Calculated properties

At the PBEsol level, a N-for-S substitution (N_S) (site 4 of 5) in ordered SnMoS3.5Te0.5 [Cm, #8] (1/28 substitution) shows a substitution energy E_sub of 1.16 eV.